{"formula": "clean (0001) surface of ruthenium", "case": "intact adsorbed MoCl5, coverage = 0.99/nm2", "xc": "r²SCAN on r²SCAN+rVV10 geometries", "Φ_(surface+adsorbate) [eV]": 5.66}
{"formula": "clean (110) surface of molybdenum", "case": "intact adsorbed BCl3, coverage = 0.89/nm2", "xc": "r²SCAN on r²SCAN+rVV10 geometries", "remark": "at best metastable, as a reacted form is lower", "Φ_(surface+adsorbate) [eV]": 4.40}
{"formula": "clean (111) surface of iridium", "case": "reacted H2Se (split into Se (on Ir) and 2 × H (on Ir)), coverage = 0.98/nm2", "xc": "r²SCAN on r²SCAN+rVV10 geometries", "remark": "other products may be lower", "Φ_(surface+adsorbate) [eV]": 5.24}